Task: estimate the r2SCAN result for Sr2SnWO6 [P21/c].
Answer: density 6.52 g/cm^3, energy relative to competing phases 170 meV atom⁻¹ and atomization energy per atom 5.69 eV per atom

Task: estimate the r²SCAN+U result for Cs$_{2}$FeNiO$_{4}$ [P2$_{1}$, No. 4].
Answer: B$_{0}$ 57 GPa

Q: What does GW (G0W0@r²SCAN) give for BN [R3m, No. 160]?
A: The computed bandgap energy is 7.8 eV.
In experiments on BN (phase not stated), the band gap is 6.4 eV (300 K, indirect).

Q: What does r2SCAN give for BSc$_{3}$Sn$_{4}$ [P$\bar{1}$, No. 2]?
A: The density is 6.11 g/cm^3, the energy relative to competing phases is 62 meV atom⁻¹, the atomization energy per atom is 4.46 eV per atom and the DOS(E$_{F}$) is 0.44 per eV per atom.

Task: estimate the r2SCAN result for O$_{4}$SiTa [P3, No. 143].
Answer: heat of formation -2.9 eV per atom

Task: estimate the r²SCAN+U result for MgNiO2 [Pnnm].
Answer: energy change from FM to the most stable non-FM ordering -59 meV per magnetic atom

Q: What does r2SCAN give for Cd$_{2}$Cs$_{3}$Se$_{6}$V [C2/c, No. 15]?
A: The heat of formation is -1.1 eV per atom.

Q: What does r²SCAN+rVV10 give for Al$_{3}$BiO$_{6}$ [P2$_{1}$/c, No. 14]?
A: The density is 6.22 g/cm^3 and the atomization energy per atom is 5.93 eV per atom.